Computed values

crystal & space group & functional & result \\
\hline
MgRuP & P4/nmm, No. 129 & DFT (r2SCAN) & product of resistivity and electron mean free path along the least favourable axis 38.7 ×10⁻¹⁶ Ω m² \\
RbCuO & I4/mmm, No. 139 & DFT (r2SCAN) & second-order elastic constant C$_{11}$ 52.3 GPa; second-order elastic constant C$_{12}$ 23.5 GPa; second-order elastic constant C$_{13}$ 16.8 GPa; second-order elastic constant C$_{33}$ 58.8 GPa; second-order elastic constant C$_{44}$ 6.9 GPa; second-order elastic constant C$_{66}$ 19.0 GPa \\
Sc$_3$Cu$_2$Au & P$\bar{3}$m1, No. 164 & DFT (r2SCAN) & reflectance trough wavelength 480 nm; reflectance R(λ$_{dip}$) 26 % \\
Hf$_4$In$_2$CP & P$\bar{3}$m1, No. 164 & DFT (r2SCAN) & volume per atom 19.0 Å³ per atom \\
Fr5BrF4 & C2/m & r2SCAN+rVV10 & average Bader charge of Fr 0.89 e; average Bader charge of Br -0.82 e; average Bader charge of F -0.90 e \\
Y$_2$MgIn$_2$ & P4/mbm, No. 127 & DFT (r2SCAN) & absorptive part of the interband relative permittivity at 0.5 eV 44; absorptive part of the interband relative permittivity at 0.75 eV 44; absorptive part of the interband relative permittivity at 1 eV 26; absorptive part of the interband relative permittivity at 1.25 eV 20; absorptive part of the interband relative permittivity at 1.5 eV 16; absorptive part of the interband relative permittivity at 2 eV 13 \\
Zr$_4$GeTe$_4$ & C2/m, No. 12 & r2SCAN+rVV10 & absorptive part of the interband relative permittivity at 3 eV 9.0; absorptive part of the interband relative permittivity at 5 eV 10 \\
UCr$_6$P$_4$ & Pmmn, No. 59 & DFT (r2SCAN) & total magnetic moment per atom 0.00 μB/atom \\
Ta$_3$VMn$_2$ & P4/mmm, No. 123 & DFT (r2SCAN) & avg. Im ε$_{inter}$ for λ from 800 to 2500 nm 34 \\
Pd$_6$Cu$_2$Zn & Fmmm, No. 69 & DFT (r2SCAN) & avg. Im ε$_{inter}$ for λ from 800 to 2500 nm 32 \\
La$_4$MgZn$_5$ & P4/mmm, No. 123 & DFT (r2SCAN) & absorptive part of the interband relative permittivity at 3 eV 7.3; absorptive part of the interband relative permittivity at 5 eV 6.0 \\
skutterudite CeFe4As12 & - & DFT (r2SCAN) & shortest Fe–As distance 2.34 angstrom; shortest Ce–As distance 3.12 angstrom \\
TiNbAuAl & Pmmm, No. 47 & DFT (r2SCAN) & lightness (L*) 76; colour parameter a* 2; colour coordinate b* 5; CIELAB chroma C* 5 \\
CaMnF4 & P4/nbm & r2SCAN+U shifted to the HSE06 gap & ordinary refractive index at 589 nm 1.50; refractive index at 589 nm for light polarized along c 1.51 \\
Ca$_3$Pd$_7$Sb$_4$ & C2/m, No. 12 & DFT (r2SCAN) & D(E$_F$) 0.39 per eV per atom \\
Li2PoO3 & Cmme & r2SCAN+rVV10 & convex hull distance ΔE$_{hull}$ 20 meV/atom; cohesive energy of the solid 4.03 eV/atom; density 5.12 g/cc; DFT+SOC formation energy -1.560 eV/atom \\
CsRb2FeCl5 & I4/mcm & r2SCAN+U+rVV10 & number of 3p electrons per chlorine atom in filled states 5.7; Cl 3p-band center vs. VBM (occupied states) -2.21 eV \\
ZnPtTeO$_6$ & P4$_2$nm, No. 102 & DFT (r2SCAN) & volume per atom 11.0 Å³ per atom \\
Sc$_2$GeTe & P6$_3$/mmc, No. 194 & DFT (r2SCAN) & number of 3d electrons per scandium atom in filled states 1.8; band center ε_3d − E$_F$ of occupied Sc states -2.07 eV; number of 4s electrons per germanium atom in filled states 1.5; band center ε_4s − E$_F$ of occupied Ge states -8.14 eV; number of 4p electrons per germanium atom in filled states 3.5; band center ε_4p − E$_F$ of occupied Ge states -1.69 eV \\
NbNiRuPt & Pmmm, No. 47 & DFT (r2SCAN) & unscreened Drude plasma energy 4.20 eV; minimum unscreened plasma energy over polarizations 3.52 eV; lowest plasmon excitation energy 13.29 eV; solar absorptance of an opaque sample 36 %; daylight transmittance of a 10 nm film 9 %; hyperbolic spectral bandwidth Δ(ħω) 0.00 eV \\
Hf$_4$AlC$_2$O & P$\bar{6}$m2, No. 187 & DFT (r2SCAN) & absorptive part of the interband relative permittivity at 3 eV 13; absorptive part of the interband relative permittivity at 5 eV 8.0 \\
PdAu$_2$Ga$_6$ & Immm, No. 71 & DFT (r2SCAN) & shortest Pd–Ga distance 2.55 angstrom; shortest Au–Ga distance 2.64 angstrom \\
Zr$_2$CoH$_5$ & P4/ncc, No. 130 & DFT (r2SCAN) & shortest Co–H distance 1.62 angstrom; shortest Zr–H distance 2.05 angstrom; NN H–H separation 2.08 angstrom \\
SrCa$_2$CrF$_8$ & Pmmm, No. 47 & r2SCAN + SOC & magnetic anisotropy energy density 0.41 MJ/m³; magnetic anisotropy energy (MAE) 0.42 meV per magnetic atom \\